DFT results

We ran HSE06 on r²SCAN geometries on an O atom (bonded to 2 In and 1 Ga; to 2 In, 1 Ga and 1 Zn without the defect; 2.03 Å from the defect) at an O vacancy (charge +2; the missing O was bonded to 3 In and 1 Ga; nearest metals Ga at 2.2 Å, In at 2.2 Å, In at 2.3 Å, In at 2.6 Å and Ga at 3.4 Å) in amorphous InGaZnO4 (remark: such values missed their lab check; a learned potential made the glass) and found that its ¹⁷O C_Q is 6.62 MHz.